DFT (r2SCAN) gives P-doped Ir Σ5 (310)[001] symmetric tilt grain boundary (fcc) (substituting for Ir 0.6 Å from the boundary plane, one solute atom per 0.94 nm²) (remark: this method missed its lab check) a segregation energy from a substitutional site in bulk Ir (negative if bound) of -1.63 eV.